{"formula": "Sc3CS2 (010)", "sg": "Immm", "case": "terminated by Sc3CS2 over Sc3CS2", "xc": "r²SCAN", "E_surf [J/m2]": 0.8}
{"formula": "Zr5Ge3 (10-10)", "sg": "P63/mcm", "case": "terminated by Ge over Zr", "xc": "r²SCAN", "E_surf [J/m2]": 1.8}
{"formula": "IrGa3 (111)", "sg": "P42/mnm", "case": "terminated by half a plane of Ga over Ga", "xc": "r²SCAN", "E_surf [J/m2]": 0.8}
{"formula": "RbOH (110)", "sg": "Cmc21", "case": "terminated by H over O", "xc": "r²SCAN", "E_surf [J/m2]": 0.3}